First-principles data

* monoclinic indium monoselenide (C2/m), uniaxially strained by -2% along [100]: rVV10 (remark: doubtful: it relaxed to a cell whose proportions differ from the given one's by over 8%) strain energy per atom 2.106 meV/atom, applied uniaxial stress (σ > 0 for tension) -1.173 GPa
* orthorhombic HgGeSe (Pmn2_1), +3.6% biaxial strain parallel to (001): DFT-LDA volume per atom 25.3 Å3/atom
* trigonal InGa2Al3As6 (P3m1), uniaxially strained by +1.6% along [11-20]: hybrid DFT (HSE06) unit-cell edge length a 4.052 Å, unit cell dimension c 19.99 Å, density 4.542 g/cm^3, avg. NN distance rNN 2.475 Å, shortest As–neighbor distance in the first coordination shell 2.451 Å, longest As bond length in the first coordination shell 2.636 Å
* In2Al2B3N7 (Imm2): vdW-DF-C09 (remark: doubtful: it includes the strain energy of another functional's geometry) formation energy -0.82 eV atom⁻¹